Computed values

We ran r2SCAN+rVV10 on a Pb3Te4(01-15) slab [R-3m, #166] and found that its work function is 4.51 eV.
We ran HSE06 hybrid DFT on C2N2 [Pbca, #61] and found that its calculated band gap is 5.92 eV.